Simulation summary

TASK on r²SCAN geometries gives c-Si (Fd-3m) containing 1.5×10²¹ Te atoms per cm³ on lattice sites (3.12 at.%) (periodic array of neutral dopants, at the undoped r2SCAN lattice, no spin-orbit coupling) (remark: not checked against measurements) an unfolded-band spectral weight at kF of 62 %, a Te-projected weight of the band at EF of 14 % and a contribution of the replaced host atom to the band at the Fermi surface before doping of 3.1 %.

r2SCAN meta-GGA predicts that the 11 O atoms (those within 4 Å of the defect) at interstitial H (charge -1; as H on metal; nearest metals Ga at 1.6 Å, Zn at 2.0 Å, In at 2.7 Å, Zn at 3.0 Å and Zn at 3.3 Å) in amorphous oxide with a metal composition of In:Ga:Zn = 4:2:3 (remark: not checked against measurements; a learned potential made the glass; usually not the lowest form at this charge; without the cell's charged background, about 0.2 eV higher per unit of positive charge) has a mean initial-state O 1s core-level shift (CLS) in binding energy vs. the same atoms without the defect of -0.26 eV.